Calculations on Ti5O9 [P1, #1] with HSE06 yield an electronic permittivity of 6.53, a refractive index of 2.56, a birefringence of 0.315, a reflectance below the gap of 0.191 and an electronic polarisability of 23.2 Å³ per formula unit. With r2SCAN, we obtain for AgSb5O13 [Cmcm, #63] (at T = 300 K) a lattice thermal conductivity within one 100 nm grain (a) of 3.6 W/(m K), a lattice thermal conductivity within one 100 nm grain (b) of 2.7 W/(m K) and a lattice thermal conductivity within one 100 nm grain (c) of 1.8 W/(m K). Calculations on GaAl2P3 [Cc, #9] (at T = 600 K) with r2SCAN yield a median free path (heat carriers) of 150 nm, a median speed (heat carriers) of 3.9 km/s and a median lifetime (heat carriers) of 36 ps. Calculations on GeO2 (germanium(IV) oxide) [I-42d, #122] (at T = 300 K) with r2SCAN yield a cubic forces at classical thermal displacements percent of harmonic of 15, a four phonon percent of heat carrying phonons scattering of 41 and a tunnelling percent of conductivity of 2. With r2SCAN+U, we obtain for the V 2p3/2 core level of SrV3O7 [Pnma] a binding energy from the valence band top of 516.92 eV. With r2SCAN, we obtain for ZnP2S6 [C2/c] a vibrational free energy (50 K) of 49 meV/atom, a vibrational free energy (100 K) of 46 meV/atom, a vibrational free energy (200 K) of 31 meV/atom, a vibrational free energy (298 K) of 8 meV/atom, a vibrational free energy (600 K) of -104 meV/atom and a vibrational free energy (1000 K) of -309 meV/atom. With r2SCAN with spin–orbit coupling, we obtain for electrons in HoRh3C [Pm-3m] (remark: The undoped crystal's own electrons and holes change the coefficient by 10 μV/K or more up to 10²¹ per cm³ at 300 K, up to 10²¹ at 600 K and up to 10²¹ at 900 K, and the second set's often at heavier doping and lower temperature too. Those values hang on the overlap, and on giving electrons and holes the same relaxation time. r2SCAN can close a real gap. In the DFT code and without spin-orbit coupling, HSE06 gives these bands no gap) a highest power factor over relaxation time (300 K) of 1.3 ×10¹⁰ W/(m K² s), a highest power factor over relaxation time (600 K) of 4.8 ×10¹⁰ W/(m K² s) and a highest power factor over relaxation time (900 K) of 7.7 ×10¹⁰ W/(m K² s). Calculations on Li2BaMnV2O8 [P-3, #147] (at T = 300 K) with r2SCAN+U yield a lattice thermal conductivity of 3.1 W/(m K), an isotopically pure lattice thermal conductivity of 3.1 W/(m K), a lattice thermal conductivity in 100 nm grains of 2.3 W/(m K), a lattice thermal diffusivity of 1.3 mm²/s, an isochoric heat capacity of 2.49 MJ/(m³ K) and a heat capacity weighted anharmonic linewidth percent of frequency of 2.3. Calculations on Ga2S3 (digallium trisulfide) [R-3m, #166] with HSE06 yield an electronic permittivity of 7.54, a refractive index of 2.75, a birefringence of 0.395, a reflectance below the gap of 0.217 and an electronic polarisability of 15.4 Å³ per formula unit. In experiments on Ga2S3 (β, monoclinic, Cc), the size of the birefringence is 0.0239 (single crystal). In experiments on Ga2S3 (γ, F-43m), the electronic permittivity is 5.8 (298 K, infrared reflectivity). Calculations on Ba2MgP2 [Cmc21] with r2SCAN+rVV10 yield a volume of 30.2 Å³ per atom. Calculations on Sr3Te2S [P-3m1, #164] with r2SCAN+rVV10 and r2SCAN yield a strongest infrared line of 164 cm-1, a strongest infrared line's intensity of 601 km/mol, a total infrared intensity of 1403 km/mol and a highest polar longitudinal frequency of 241 cm-1. With r2SCAN, we obtain for Gd2CuO4 (gadolinium copper oxide) [Cmce, #64] a mean on site force constant (Gd) of 227 N/m, a mean on site force constant (Cu) of 203 N/m and a mean on site force constant (O) of 160 N/m.